Simulation summary

At the r2SCAN level, neptunium disilicide in #141 shows an unscreened Drude plasma frequency ħω_p of 2.92 eV, a first (lowest) plasmon energy of 16.26 eV, a Q_LSP (−ε′/ε″) at 633 nm of 0.11, a solar absorptance of an opaque sample of 41 %, a luminous transmittance T_lum for a 10 nm thin film of 24 % and a mean imaginary part of the interband dielectric function from 800 to 2500 nm of 46. At the r2SCAN level, V2CP MAX phase shows an unscreened Drude plasma frequency ħω_p of 4.19 eV, a minimum unscreened plasma energy over polarizations of 3.84 eV, a first (lowest) plasmon energy of 20.24 eV, a solar absorptance of an opaque sample of 44 %, a luminous transmittance T_lum for a 10 nm thin film of 24 % and a width of the hyperbolic region of 0.00 eV. At the r2SCAN level, MgIr2Si2 in P4/nmm shows an unscreened Drude plasma frequency ħω_p of 4.54 eV, a minimum unscreened plasma energy over polarizations of 3.14 eV, a first (lowest) plasmon energy of 22.18 eV, a Q_LSP (−ε′/ε″) at 633 nm of 0.14, a solar absorptance of an opaque sample of 41 % and a luminous transmittance T_lum for a 10 nm thin film of 22 %. At the r2SCAN level, Ag5Al7 in #6 shows an unscreened Drude plasma frequency ħω_p of 6.80 eV, a minimum unscreened plasma energy over polarizations of 5.79 eV, a first (lowest) plasmon energy of 14.17 eV, a Q_LSP (−ε′/ε″) at 633 nm of 0.96, a solar absorptance of an opaque sample of 19 % and a luminous transmittance T_lum for a 10 nm thin film of 16 %. According to r2SCAN, Ta2VMo6 in C2/m has an unscreened Drude plasma frequency ħω_p of 6.18 eV, a minimum unscreened plasma energy over polarizations of 5.93 eV, a first (lowest) plasmon energy of 11.03 eV, a Q_LSP (−ε′/ε″) at 633 nm of 0.09, a solar absorptance of an opaque sample of 33 % and a luminous transmittance T_lum for a 10 nm thin film of 15 %. According to r2SCAN, CoRh4Ga5 in P4/mmm has an unscreened Drude plasma frequency ħω_p of 4.39 eV, a minimum unscreened plasma energy over polarizations of 3.47 eV, a first (lowest) plasmon energy of 19.58 eV, a solar absorptance of an opaque sample of 46 %, a luminous transmittance T_lum for a 10 nm thin film of 31 % and a width of the hyperbolic region of 0.00 eV. At the r2SCAN level, FeIr3 in #123 shows an unscreened Drude plasma frequency ħω_p of 5.51 eV, a minimum unscreened plasma energy over polarizations of 4.56 eV, a Q_LSP (−ε′/ε″) at 633 nm of 0.46, a solar absorptance of an opaque sample of 25 %, a luminous transmittance T_lum for a 10 nm thin film of 10 % and a width of the hyperbolic region of 0.00 eV. At the r2SCAN level, Y3Pt8Cu in #160 shows an unscreened Drude plasma frequency ħω_p of 4.01 eV, a minimum unscreened plasma energy over polarizations of 3.96 eV, a solar absorptance of an opaque sample of 40 %, a luminous transmittance T_lum for a 10 nm thin film of 17 %, a width of the hyperbolic region of 0.00 eV and a mean imaginary part of the interband dielectric function from 800 to 2500 nm of 40. At the r2SCAN level, Ni6CuZn5 in #71 shows an unscreened Drude plasma frequency ħω_p of 5.60 eV, a minimum unscreened plasma energy over polarizations of 4.69 eV, a first (lowest) plasmon energy of 12.82 eV, a Q_LSP (−ε′/ε″) at 633 nm of 0.54, a solar absorptance of an opaque sample of 37 % and a luminous transmittance T_lum for a 10 nm thin film of 33 %. At the r2SCAN level, Ca2Rh3Si in #166 shows an unscreened Drude plasma frequency ħω_p of 4.28 eV, a minimum unscreened plasma energy over polarizations of 3.79 eV, a first (lowest) plasmon energy of 11.58 eV, a Q_LSP (−ε′/ε″) at 633 nm of 0.10, a solar absorptance of an opaque sample of 40 % and a luminous transmittance T_lum for a 10 nm thin film of 21 %. At the r2SCAN level, BaAu2Ge2 in #139 shows an unscreened Drude plasma frequency ħω_p of 5.24 eV, a minimum unscreened plasma energy over polarizations of 5.02 eV, a first (lowest) plasmon energy of 11.49 eV, a solar absorptance of an opaque sample of 45 %, a luminous transmittance T_lum for a 10 nm thin film of 26 % and a width of the hyperbolic region of 0.00 eV. At the r2SCAN level, Y2Ni4CuP3 in #115 shows an unscreened Drude plasma frequency ħω_p of 3.67 eV, a minimum unscreened plasma energy over polarizations of 2.49 eV, a first (lowest) plasmon energy of 17.80 eV, a Q_LSP (−ε′/ε″) at 633 nm of 0.14, a solar absorptance of an opaque sample of 47 % and a luminous transmittance T_lum for a 10 nm thin film of 36 %.